Formula	System	Method	d(B–Br) for the bond broken by the reaction [Å]	Bond order (Mayer) of the B–Br bond broken on going from reactants to products	d(B–H) for the bond broken by the reaction [Å]	Bond order (Mayer) of the B–H bond broken on going from reactants to products	B–H separation for the bond created by the reaction [Å]	Bond order (Mayer) of the B–H bond formed on going from reactants to products
reactant complex of the gas-phase ligand exchange BHBr2 + BH3 → BH2Br + BH2Br	singlet	ωB97X-D3(BJ)	1.93	1.29	1.31	0.47	1.34	0.47